Simulation summary

formula  space group  method  remark  ΔE_mix vs. P312 GeTiO4 and P312 SnTiO4 [meV atom⁻¹]
trigonal GeO8SnTi2  P3, No. 143  DFT (PBEsol)  doubtful: the cell and its end members may not have kept one structure  0.703